Simulation summary

- ThNF [R-3m], (10-10) surface, 6.9 Å film: DFT (r2SCAN) surface energy σ 1.54 J/m²
- MgIrP [Pnma], (100) facet, 9.5 Å film: DFT (LDA) (remark: doubtful: it includes the strain energy of another functional's geometry) surface energy σ 1.68 J/m²
- Cu₂ZnCl₄ [I4̄2m], (101) facet, 4.7 Å film: DFT (r2SCAN) surface energy σ 0.13 J/m²
- Pd₅Ni [R32], (101̄0) facet, 5.4 Å film: MACE-MPA-0 (machine-learned potential) surface energy σ 1.59 J/m²
- HfTa₂Al₂ [P4/mbm], (100) facet, 10.7 Å film: DFT (r2SCAN) surface energy σ 2.72 J/m²
- Mg4YCu2 [R-3m], (10-11) surface, 12.2 Å film: hybrid DFT (HSE06) (remark: doubtful: it includes the strain energy of another functional's geometry) surface energy σ 0.98 J/m²
- VPdAu [I4mm], (110) facet, 3.9 Å film: hybrid DFT (HSE06) (remark: doubtful: it includes the strain energy of another functional's geometry) surface energy σ 1.16 J/m²
- PtSbAs [P2₁3], (001) facet, 12.4 Å film: DFT (PBEsol) surface energy σ 1.06 J/m²
- HfPdAgAl [F4̄3m], (110) facet, 11.4 Å film: MS-PBEl surface energy σ 1.48 J/m²
- LaNbMnGe2 [I-4m2], (100) surface, 8.1 Å film: PET-OMat-S (machine-learned potential) surface energy σ 1.47 J/m²
- Pt₂Ni₅ [C2/m], (001) facet, 5.7 Å film: DFT (r2SCAN) surface energy σ 2.39 J/m²
- Pb₃SnSSe₃ [Cm], (010) facet, 8.5 Å film: PET-OMat-S (machine-learned potential) surface energy σ 0.21 J/m²
- MgAg₈Sn₂ [C2/m], (110) facet, 11.8 Å film: SevenNet-l3i5 (machine-learned potential) surface energy σ 0.77 J/m²
- In₂TeSe [R3̄m], (112̄0) facet, 4.2 Å film: DFT (PBEsol) surface energy σ 0.32 J/m²
- HgZn₂S₃ [R3m], (112̄0) facet, 5.8 Å film: hybrid DFT (HSE06) surface energy σ 0.33 J/m²
- CoAl₃ [P4₂/mnm], (100) facet, 15.5 Å film: EAM (force field) surface energy σ 1.85 J/m²
- V₃Cr₅ [P4/mmm], (110) facet, 8.1 Å film: DFT (LDA) (remark: doubtful: it includes the strain energy of another functional's geometry) surface energy σ 3.61 J/m²
- chalcopyrite CuGaSe₂, (110) facet, 5.9 Å film: LDA+U (remark: doubtful: it includes the strain energy of another functional's geometry) surface energy σ 0.56 J/m²
- MgHf2S4 [C2/m], (001) surface, 16.4 Å film: mBEEF (remark: doubtful: it includes the strain energy of another functional's geometry) surface energy σ 1.48 J/m²
- fluorite-type PtSn2 [Fm-3m], (110) surface, 4.6 Å film: hybrid DFT (HSE06) (remark: doubtful: it includes the strain energy of another functional's geometry) surface energy σ 0.78 J/m²
- AgAl [Pmmn], (001) facet, 9.4 Å film: DFT (PBEsol) surface energy σ 1.50 J/m²
- Ru₂Co [P6̄m2], (112̄0) facet, 5.3 Å film: BLYP (remark: doubtful: it includes the strain energy of another functional's geometry) surface energy σ 2.36 J/m²
- Mg5Hf3 [P4/mmm], (110) surface, 8.8 Å film: DFT (PBEsol) surface energy σ 1.25 J/m²
- SrPdNiGa₅ [Imm2], (100) facet, 10.0 Å film: DFT (r2SCAN) surface energy σ 1.05 J/m²